Task: estimate the r2SCAN result for ordered Ta0.25Nb0.75As in C2.
Answer: average distance d_avg from Ta to the 6 nearest atoms 2.623 Å and average distance d_avg from Nb to the 6 nearest atoms 2.626 Å

Task: estimate the r2SCAN result for As2 Nb5 P4 Ta1 in P1.
Answer: average distance d_avg from Ta to the 6 nearest atoms 2.571 Å